Computed values

PBEsol predicts that CuNa3O3 [P42/mnm] (remark: doubtful) has a calculated electronic band gap of 1.18 eV.
LDA gives a sheet of indium(II) sulfide (InS) a calculated electronic band gap of 1.78 eV.
rev-vdW-DF2 gives a sheet of AgC12 a calculated electronic band gap of 0.00 eV.
r2SCAN+rVV10 gives O4VZr [P-3m1] a calculated electronic band gap of 0.00 eV.
HSE06 gives InGaP2 [P3m1] a calculated electronic band gap of 1.32 eV. When InGaP2 (phase not stated) is measured, the band gap is 1.83 eV (p-type layer in tandem cell).
PBE gives Ni2InBi [Pmn21] (+3.6% uniaxial strain along [010], other dimensions held) a calculated electronic band gap of 0.00 eV.
GFN1-xTB (tight binding) predicts that zinc-blende copper monobromide (biaxially strained by +2% in the (111) plane) has a calculated electronic band gap of 2.14 eV. Measurements on unstrained CuBr (zinc blende, F-43m) find a band gap of 3.05 eV (298 K).
LDA gives AlBSb2 [R3m] (biaxially strained by +2.25% in the (0001) plane) a calculated electronic band gap of 0.00 eV.
HSE06@PBE predicts that cubic lanthanum aluminium oxide [Pm-3m] (uniaxial strain ∥ [001]: -2%) has a calculated electronic band gap of 4.94 eV. In the lab, unstrained LaAlO3 (perovskite) shows a band gap of 5.6 eV (d-state bandgap).
PBE0@PBE gives AlGaN2 [R3m] (uniaxial strain ∥ [11-20]: +1.5%) a calculated electronic band gap of 4.56 eV.
HSE06@PBE predicts that CsPbCl3 [I4/mcm] has a calculated electronic band gap of 3.05 eV.
r²SCAN gives AlN3Sc2 [I4/mmm] (uniaxial strain ∥ [110]: +2%) a calculated electronic band gap of 0.65 eV.